DFT results

formula & symmetry & case & functional & remark & result \\
\hline
germanium interstitial in amorphous Cu$_{50}$Zr$_{50}$ & - & relaxation started from the biggest holes in the network, averaged over sites & PBEsol on r2SCAN geometries & not checked against measurements; a learned potential made the glass & incorporation energy with respect to bulk Ge -1.02 eV \\
hydroxylated (001) face of monoclinic-phase ZrO$_2$ bearing 7.5 bridging OH groups per square nanometer & - & N atom (in C6H18N3Zr; bonded to 2 C and Zr; one of 2 alike) of the adsorbed product of the step O-H* + Zr(NMe2)4 → O-Zr(NMe2)3* + HNMe2, coverage = 0.93/nm2 & r2SCAN+rVV10 & the product may have lower forms & smallest bond length d(N–C) 1.44 Å; length of the longest nitrogen–carbon bond 1.45 Å; interatomic distance between bonded N and Zr atoms 2.09 Å; vertical distance above the highest heavy atom of the adsorbate-free surface 2.6 Å \\
Li substituting for Ti in amorphous Ti$_{35}$Al$_{15}$N$_{50}$ & - & unweighted average over sites & RPBE on r2SCAN geometries & not checked against measurements; a learned potential made the glass; only 1 site gave a value; sites were chosen for an easy hop of the host's atom & E$_m$ into a neighbouring V_Ti 0.13 eV \\
the gas-phase ion-pair formation e⁻ + BCl2(hmds) → BCl2⁻ + hmds⁺ (rearranged) + e⁻ & - & hmds: bis(trimethylsilyl)amido & r2SCAN-D4//ωB97X-D3(BJ) & not checked against measurements & reaction threshold energy from thermochemistry at 0 K 9.90 eV \\
amorphous phase of In-Ga-Zn-O with 3:2:1 cation stoichiometry & - & Ga atom (bonded to 5 O; 2.84 Å from the defect) at interstitial H (charge -1; as H on metal; nearest metals Ga at 1.7 Å, Ga at 1.9 Å, Ga at 2.8 Å, Ga at 2.9 Å and In at 3.3 Å) & DFT (r2SCAN) & such values missed their lab check; a learned potential made the glass; usually not the lowest form at this charge & ⁷¹Ga quadrupole coupling C_Q (eQV_zz/h) 13.5 MHz; EFG asymmetry parameter η 0.79 \\
MgO & Fm-3m & N on O's site next to Na on Mg's site, charge +1, spin 1/2, about Cs symmetry, nucleus: Mg with 6 O at 2.04 to 2.26 Å, 3.01 Å from the atom with the most spin, mean of 2 alike & r2SCAN on HSE06 geometries & this charge is never the stable one & magnesium-25 quadrupole coupling constant eQV_zz/h 5.45 MHz; integrated spin magnetization in the atom's Voronoi volume 0.005 electrons \\
the reaction Ir(EtCp)(cod)(g) + AlH3(N(CH3)3)(g) → IrAl(s) + cyclo[C(CHCH3)CHCHCHCH](g) + N(CH3)3(g) + 4 C2H4(g) & - & cod: 1,5-cyclooctadiene & ωB97M(2) with measured sublimation enthalpies and rev-vdW-DF2's formation energy of the solid & the same calculation in ωB97M-V missed its lab check & heat of reaction at 298 K (ΔH) 1.75 eV \\
tungsten (W) & Im$\bar{3}$m & ordered alloy with Mn on 1 of 16 W sites, neutral W$_{15}$Mn supercell, space group Pm-3m, uniaxial tension along [100], transverse stresses relaxed & DFT (r2SCAN) & - & stored elastic energy at 1% elongation 1.9 meV per atom; stored elastic energy at 2.5% elongation 11.6 meV per atom; stored elastic energy at 5% elongation 43.3 meV per atom; stored elastic energy at 7.5% elongation 90.1 meV per atom; stored elastic energy at 10% elongation 147.3 meV per atom; stored elastic energy at 12.5% elongation 210.3 meV per atom \\
a Si dangling bond (backed by one Ge, one O and one Si) near the interface of HfO2/SiO2 on Si0.5Ge0.5(001) strained to Si & - & 0.4 Å into the Si0.5Ge0.5 from interface 4, the lower (001) face of Si0.5Ge0.5 against SiO2, total charge 0, reaction: Si• + H2 → Si-H + H & hybrid DFT (HSE06) & one path at one site in one model; this method missed its lab check & energy of the separated products relative to the separated reactants 0.89 eV \\
reaction Ir(cod)(Cp)* → Ir(cyclo[CCHCHCHCH])(cod)* + H* on Ir(111) precovered with 5.6 CO per nm² & - & 1.61 nm² cell, cod: 1,5-cyclooctadiene & r2SCAN+rVV10//rev-vdW-DF2 & the same calculation in rev-vdW-DF2 missed its lab check on clean surfaces' barriers; the barrier may be too low, as DFT didn't follow the whole path; any barrier to entering the layer is left out; the top lies below the separated reactants or products & apparent activation barrier, referenced to the gas-phase reactant -1.55 eV \\
structurally amorphous Ti$_{36}$Al$_{24}$N$_{40}$ & - & prepared by melt quenching, static atoms & PBEsol + Kubo-Greenwood & the same calculation in r2SCAN missed its lab check on glasses; the true value may be far higher, owing to localization; a learned potential made the glass & residual resistivity 280 micro-ohm cm \\
clean molybdenum (110) surface & - & ordered monolayer of the sulfonic acid C6H6O3S (R-SO3H → RSO3* + ½ H2, R = phenyl), surface density 3.58 molecules per nm², 1 in each cell & rev-vdW-DF2 & this kind of calculation missed its lab check; such tilts were far too large & angle between the chain axis and the surface normal 1 degrees \\